{"compound": "HfSiO4", "space_group": "I41/amd", "system": "vacancy of O next to a vacancy of Si, charge -1, spin 1/2, about C1 symmetry, nucleus: O with 2 Hf at 1.92 to 1.99 Å, 2.58 Å from the atom with the most spin", "method": "HSE06 hybrid DFT", "remark": "this charge is never the stable one", "smallest-magnitude principal value of the ¹⁷O hyperfine tensor [MHz]": -6.19, "intermediate-magnitude principal value of the ¹⁷O hyperfine tensor [MHz]": -6.51, "¹⁷O A-tensor eigenvalue of largest magnitude [MHz]": -18.2, "core contribution to the ¹⁷O Fermi contact term [MHz]": 2.86}
{"compound": "cleavage of CO₂* into CO* and O* on Rh(111) with 6.0 CO per nm² preadsorbed", "system": "supercell area of 1.01 nm²", "method": "r²SCAN+rVV10//rev-vdW-DF2", "remark": "the same calculation in rev-vdW-DF2 missed its lab check on clean surfaces' barriers; the slab's lower magnetic state isn't used", "forward activation barrier from the adsorbed reactant [eV]": 0.87, "reverse reaction barrier with respect to separately adsorbed products [eV]": 1.25, "saddle-point energy with respect to the gaseous reactant [eV]": 0.41, "ΔΔE_TS (covered − clean, each vs. gas phase) [eV]": 0.26}
{"compound": "a-HfO₂ (6.7 OH/nm²)", "system": "reaction O-H* + Hf(NMe2)4 → O-Hf(NMe2)3* + HNMe2 (Hf(NMe2)4 = tetrakis(dimethylamido)hafnium) at a full inhibitor layer of pivalic acid (bound by tBuCOOH + OH* → C5H9O2* + H2O; 3.3 per nm²), less one molecule per cell,, 1.19 nm² slab cell, gas phase at 10 Pa", "method": "transition-state theory on HSE06-D3(BJ)//r²SCAN+rVV10", "remark": "not checked against measurements; one patch of a glass that a learned potential made; with estimated vibrations", "activation energy for reaction out of the adsorbed state from the Arrhenius equation at 250 °C [eV]": 1.08, "log10 of the surface reaction rate constant relative to the adsorbed state, k in s⁻¹, T = 250 °C": -2.5, "base-10 logarithm of the reverse rate coefficient in s⁻¹ at 250 °C": 8.7, "base-10 logarithm of the reactive sticking coefficient, 250 °C": -11.7}
{"compound": "β-Si3N4", "space_group": "P63/m", "system": "C on N's site next to interstitial O, charge +2, spin 1/2, on the N site with 3 Si at a mean 1.73 Å, about C1 symmetry, nucleus: N with 3 Si at 1.70 to 1.77 Å, 2.87 Å from the atom with the most spin", "method": "PBEsol on HSE06 geometries", "a_iso(¹⁴N) [MHz]": 6.88, "dipolar hyperfine coupling T of ¹⁴N (A∥ = A_iso + 2T) [MHz]": 2.04, "¹⁴N NQCC [MHz]": -2.01, "integrated spin magnetization in the atom's Voronoi volume [electrons]": 0.042}